Simulation summary

Ir3Zn2Ga (space group Cmmm), (010) surface, 6.4 Å film by OFR2 -> calculated band-gap energy 0.00 eV
CdI4V (space group C2/m), free-standing 2D crystal, number of layers: 2 by rVV10 -> magnetic moment 0.50 μB/atom
FePd5 (space group Cmmm), (010) surface, 11.4 Å film by DFT-PBEsol -> magnetic moment 0.82 μB/atom
C4SiTa4Ti3 (space group P3m1), Ta_Ti^0 center (site 3 of 3), 48-atom simulation cell, with respect to the elemental phases by DFT-HSE06 (remark: doubtful: it includes the strain energy of another functional's geometry) -> defect formation energy 0.62 eV
Ga5As4Sb (space group I-4m2) by DFT-PBEsol -> enthalpy of formation -0.26 eV per atom
In2P2Sr (space group R-3m), Cd_In center, substituted fraction x = 1/14 by DFT-PBEsol (remark: doubtful) -> substitution energy E_sub 0.35 eV
Al9TaTi2 (space group Fmmm), V_Al^0 center (site 2 of 4), 36-atom simulation cell by DFT-r2SCAN -> electronic density of states near the Fermi level (within about 0.4 eV) 0.421 states/eV per atom
Au2Cu8Ge (space group C2/m), (110) slab, slab thickness = 9.6 Å by DFT-HSE06 -> E_vac − EF 4.40 eV
Heusler GaRu2V, Ru_Ga^0 center, 32-atom simulation cell by r2SCAN+SOC -> electronic density of states near the Fermi level (within about 0.4 eV) 0.348 states/eV per atom
Cu4GaO8Y3 (space group C2/m) by DFT-r2SCAN -> CBM effective mass 0.67 mₑ
Ti3TaC2N2 (space group R-3m), Nb substituting for Ta, 1 in 4 by HISS -> electronic density of states near the Fermi level (within about 0.4 eV) 0.281 states/eV per atom
AlAuGeSe4 (space group C2) by DFT-PBEsol -> directionally averaged hole effective mass (harmonic mean) 0.218 mₑ
Ni4Zn (space group I4/m), (110) slab, slab thickness = 3.9 Å by DFT-HSE06 (remark: doubtful: the cells may be in different spin or electronic states, so their differences needn't come from the stated change) -> electronic density of states near the Fermi level (within about 0.2 eV) 0.212 states/eV per atom, near-EF spin polarization -11.25 %, max. atomic spin moment ms 1.016 Bohr magnetons
MgScSe2 (space group P-3m1), S_Se center (next to 3 Mg and 3 Sc), substituted fraction x = 1/18 by SevenNet-0 (machine-learned potential) -> substitution energy E_sub -0.31 eV
N3Sc2Y (space group P-3m1), V_Y^0 center, 24-atom simulation cell by DFT-r2SCAN -> electronic density of states near the Fermi level (within about 0.4 eV) 0.362 states/eV per atom
BiHSrZn (space group P3m1) by DFT (LDA) -> CBM effective mass 0.03 mₑ